Simulation summary

| compound | system | functional | remark | zinc-67 quadrupolar coupling C_Q [MHz] |
|---|---|---|---|---|
| low-density amorphous structure of InGaZnO4 at 5.24 grams per cubic centimetre | Zn atom (bonded to 4 O; 3.34 Å from the defect) at an O vacancy (charge 0; the missing O was bonded to 3 In and 1 Zn; nearest metals In at 1.5 Å, In at 2.0 Å, Zn at 2.8 Å, In at 2.8 Å and In at 3.3 Å) | HSE06 on r²SCAN geometries | such values missed their lab check; a learned potential made the glass | -23.7 |